interstitial hydrogen in amorphous indium tin oxide (In:Sn = 9:1), charge -1, as a hydroxyl whose O is bonded to In at 2.14 Å, In at 2.35 Å, In at 2.45 Å, with the next O 1.73 Å from H
functional: r²SCAN
remark: a learned potential made the glass; this method's wavenumbers just missed their lab check
ν_O-H (harmonic): 3286 cm⁻¹
oxygen–hydrogen bond length: 0.986 Å
Bader charge of the hydrogen atom: 0.60 e

interstitial H in amorphous In-Mg-Zn oxide (In:Mg:Zn = 3:1:2), charge -1, as a hydroxyl whose O is bonded to Zn at 2.01 Å, Zn at 2.01 Å, In at 2.39 Å, with the next O 1.61 Å from H
functional: r²SCAN
remark: a learned potential made the glass; this method's wavenumbers just missed their lab check
ν_O-H (harmonic): 2825 cm⁻¹
oxygen–hydrogen bond length: 1.009 Å
Bader charge of the hydrogen atom: 0.61 e

interstitial H in amorphous In-Ge oxide (In:Ge = 5:1), charge -1, as a hydroxyl whose O is bonded to In at 2.20 Å, In at 2.27 Å, In at 2.49 Å, with the next O 1.89 Å from H
functional: r²SCAN
remark: a learned potential made the glass; this method's wavenumbers just missed their lab check
ν_O-H (harmonic): 3317 cm⁻¹
oxygen–hydrogen bond length: 0.987 Å
Bader charge of the hydrogen atom: 0.61 e

hydrogen interstitial defect in amorphous In-Al-Zn oxide of metal composition In:Al:Zn = 3:1:2, charge -1, as a hydroxyl whose O is bonded to In at 2.17 Å, In at 2.25 Å, with the next O 1.95 Å from H
functional: r²SCAN
remark: a learned potential made the glass; this method's wavenumbers just missed their lab check
ν_O-H (harmonic): 3390 cm⁻¹
oxygen–hydrogen bond length: 0.983 Å
Bader charge of the hydrogen atom: 0.59 e